HSE06+D3 predicts that a sheet of Sb4STe5 (Cm) (3 layers) has a theoretical energy gap of 0.34 eV.
rev-vdW-DF2 predicts that BaGe6 (P21/m) has an electronic density of states near the Fermi level (within about 0.4 eV) of 0.336 states/eV per atom.
TASK gives a two-dimensional (2D) nanosheet of ZrPt2S2Se4 (Cm) (1-layer) (remark: doubtful) an electron affinity χ of 4.59 eV.
r²SCAN predicts that As_Se (site 2 of 3) in Cd3ZnSSe3 (P3m1) (substituted fraction x = 1/12) (remark: doubtful: the moment doesn't fit the electron count, so bands are partly filled on this k-mesh) has a net μ_spin per cell of 0.778 Bohr magnetons and a largest single-site spin moment (m_max) of 0.264 Bohr magnetons.
PBEsol gives Y_Ca in cubic CaSiO3 perovskite (Pm-3m) (dopant: Y, 25%) (remark: doubtful: the cell's symmetry or starting geometry may have kept it from a lower structure) a theoretical maximum gap around the Fermi energy of 3.743 eV.
r²SCAN predicts that BeZn3S4 (100) (I-42m) (13.1 Å thick) has an electron affinity χ of 4.91 eV.
r²SCAN predicts that BaThSb2 (R-3m) has an average electron effective mass of 0.23 m0.
LDA+U predicts that CuTa2O6 (100) (P-1) (7.3 Å thick) (remark: not the ground state; doubtful: it includes the strain energy of another functional's geometry) has a surface energy γ of 1.01 J m-2.
HSE06 predicts that La2CoPtGe4 (010) (Amm2) (8.6 Å thick) has an electronic density of states near the Fermi level (within about 0.2 eV) of 0.426 states/eV per atom.
MACE-MPA-0 (machine-learned potential) gives V_Al (q = 0) (site 2 of 2) in InAl2N3 (R3) (24-site supercell, all Δμ = 0 relative to the elemental phases) a ΔEf of 8.81 eV.
B3PW91 gives BaP3 (C2/m) a theoretical energy gap of 1.67 eV.
PBEsol predicts that Sb2Si2O7 (C2/m) (remark: doubtful: it relaxed to a cell whose proportions differ from the given one's by over 8%) has an orientationally averaged effective hole mass (harmonic average) of 1.083 m0 and a maximum zone-centre phonon frequency ω_max of the modelled cell of 1039 cm-1.
PET-MAD-S 1.6+D3(BJ) (machine-learned potential) gives a two-dimensional (2D) nanosheet of WMoS2Se2 (P2/m) (3 ML) a cleaving energy of 0.47 J m-2.
AK13 predicts that CuAgSiSe3 (P1) has a theoretical energy gap of 0.25 eV.
r²SCAN predicts that MgCoCrS4 (Imma) has an a of 7.029 Å, a cell length b of 7.069 Å and a lattice parameter c of 9.991 Å.
HSE06 gives Ba2MgBi2 (Cmc21) an a of 5.002 Å, a cell length b of 18.68 Å, a lattice parameter c of 8.642 Å, a theoretical density of 5.896 g cm⁻³, a mean nearest-neighbour distance of 3.194 Å and a smallest interatomic separation of 2.959 Å.